Simulation summary

According to optB88-vdW//rev-vdW-DF2, HCOOH* → HCOO* + H* on Mo(321) precovered with 3.6 N(CH3)2/nm² (surface cell area 1.11 nm²) (remark: the same calculation in rev-vdW-DF2 missed its lab check on clean surfaces' barriers; any barrier to entering the layer is left out) has an energy of the transition state relative to the gas-phase reactant of -0.93 eV.

At the r²SCAN+rVV10//rev-vdW-DF2 level, the reaction Cu(Me-amd)* → Cu* + Me-amd* on Al-terminated θ-CuAl2(001) precovered with 6.8 CH3 per nm² (1.46 nm² cell, Me-amd: N,N'-dimethylacetamidinate) (remark: the same calculation in rev-vdW-DF2 missed its lab check on clean surfaces' barriers; the saddle has no imaginary mode on a rigid slab; the surface itself rearranges; the layer rearranges into a higher form than its reference, and a lower one may exist) shows an energy of the transition state relative to the gas-phase reactant of -3.87 eV.